{"formula": "GaTlTeSe", "sg": "No. 38", "xc": "MACE-MPA-0 (machine-learned potential)", "formation energy per atom [eV/atom]": -0.48}
{"formula": "CdMgSSe", "sg": "No. 156", "case": "-0.8% biaxial strain in the (10-10) plane", "xc": "AM05", "total energy per atom referenced to zero strain [meV atom⁻¹]": 0.823, "average in-plane stress (tensile positive) [GPa]": -0.542}
{"formula": "GeSi3O8", "sg": "No. 149", "xc": "WC", "remark": "doubtful: it includes the strain energy of another functional's geometry", "E − E(P3 ordering) [meV atom⁻¹]": -1.011}
{"formula": "ZrHfBa2O6", "sg": "No. 123", "xc": "PBEsol", "total (electronic + ionic) dielectric constant": 53.4}